Simulation summary

[MACE-MPA-0 (machine-learned potential)] bismuth copper oxysulfide (P4/nmm, no. 129): lowest optical phonon frequency at Γ (imaginary shown as negative) = 47.68 1/cm
[MACE-MPA-0 (machine-learned potential)] MgZn3Se3Te (Cm, no. 8): volume per atom = 26.1 Å^3/atom
[BEEF-vdW] Cs2SeN2 (R-3m, no. 166) (remark: without LO-TO splitting): highest phonon wavenumber at q = 0 (without LO–TO splitting) = 2258 1/cm
[HSE06+D3(BJ)] VNIBr3 (P-1, no. 2), in the VNICl3 lattice: computed smallest direct gap = 2.101 eV
[optPBE-vdW] CuGaSTe (I2_12_12_1, no. 24): ΔHf = -0.43 eV per atom
[optB88-vdW] LaAuSe2 (Pnnm, no. 58), -4.5% equibiaxial strain in (010), other strain components zero: computed smallest direct gap = 1.393 eV
[optB86b-vdW] Y3LiNiCuAl3 (P-6, no. 174): ΔHf = -0.43 eV per atom
[PBEsol] ZnCrP2O7 (P1, no. 1): net magnetic moment μ = 0.36 μB/atom